Simulation summary

Crystal & Space group & Case & Method & Remark & Result \\
\hline
alpha-quartz SiO2 & P3221 & F on O's site next to F on O's site, charge 0, atom: F with 1 Si at 1.60 Å, part of the defect & PBEsol ΔSCF on r2SCAN geometries & such values missed their lab check, which had only other elements & core-level F 1s binding-energy shift (relative to F on O's site at charge +1) -4.37 eV \\
amorphous InGaZnO₄ quenched at 270 K/ps & - & H atom (neighbours Ga at 1.71 Å (which has 4 O), In at 1.97 Å (5 O); nearest O at 2.42 and 2.52 Å) at an O vacancy holding one H (charge +1; as H on metal; the missing O was bonded to 2 In and 2 Ga; nearest metals Ga at 1.8 Å, In at 2.1 Å, Ga at 2.3 Å, In at 2.5 Å and In at 3.6 Å) & r2SCAN & such values missed their lab check, which had only other elements; a learned potential made the glass & quadrupole coupling C_Q of ²H 0.074 MHz; field-gradient asymmetry η 0.05 \\